Simulation summary

Compound  Method  Shortest bond from adsorbate C to surface Cu [Å]  C-H bond length within the adsorbate [Å]
CH3 adsorbed on the Cu(111) surface  rev-vdW-DF2  2.23  1.11